Computed values

[DFT (PBEsol)] Ga6Al2N5As3 [P1], neutral Ga-on-Al antisite (next to 4 N), 32-atom cell (remark: doubtful: it relaxed to a cell whose proportions differ from the given one's by over 8%): electronic density of states near the Fermi level (within about 0.4 eV) = 0.072 states/eV per atom
[vdW-DF2] Sr2PdZn [R3m]: electronic density of states near the Fermi level (within about 0.4 eV) = 0.651 states/eV per atom
[r2SCAN meta-GGA] Hf5Ti2C7 [P-1], boron-for-carbon substitution (BC) (site 2 of 4), sublattice concentration 1/14: unit-cell edge length a = 3.232 angstrom, length of lattice vector b = 7.236 angstrom, lattice parameter c = 7.915 angstrom, average distance from the dopant site to its 6 nearest neighbors = 2.340 angstrom, relative change in volume per atom = 0.717 %
[DSH] orthorhombic calcium metagermanate perovskite, vanadium-for-germanium substitution, sublattice concentration 1/8: calculated largest eigenvalue gap in the neighborhood of the Fermi level = 5.449 eV, calculated highest occupied to lowest unoccupied eigenvalue gap = 5.449 eV, M_tot per cell = 1 μB, maximum atom-resolved spin moment = 0.865 μB